{"formula": "Sr2TlTaO6", "sg": "Fm-3m", "xc": "LDA", "remark": "doubtful: it includes the strain energy of another functional's geometry", "E_form [eV/atom]": -2.73}
{"formula": "LuB2C2", "sg": "I4/mcm", "xc": "r²SCAN", "E_form [eV/atom]": -0.51}
{"formula": "Cs2TeO4", "sg": "I-42m", "xc": "r2SCAN+D3(BJ)-ATM", "E_form [eV/atom]": -1.48}
{"formula": "LaSc5Al4", "sg": "P4/mmm", "xc": "WC", "remark": "doubtful: it includes the strain energy of another functional's geometry", "E_form [eV/atom]": -0.37}
{"formula": "Cs2K2OI2", "sg": "I4/mmm", "xc": "SCAN", "E_form [eV/atom]": -1.62}
{"formula": "MgHfIrTl", "sg": "F-43m", "xc": "LDA", "E_form [eV/atom]": -0.26}
{"formula": "TiIrRhCu", "sg": "F-43m", "xc": "HSE", "E_form [eV/atom]": -0.64}
{"formula": "In2Al2As3Bi", "sg": "R3m", "xc": "HSE", "E_form [eV/atom]": -0.32}
{"formula": "Ag2CdSiS4", "sg": "I-42m", "xc": "PET-OMat-S (machine-learned potential)", "E_form [eV/atom]": -0.46}
{"formula": "Ba2AuCu", "sg": "R3m", "xc": "GGA-PBEsol", "E_form [eV/atom]": -0.35}
{"formula": "Pb3S2Se", "sg": "P4/mmm", "xc": "GGA-PBEsol", "E_form [eV/atom]": -0.55}
{"formula": "full-Heusler Ba2AuSb", "xc": "GGA-PBEsol", "E_form [eV/atom]": -0.93}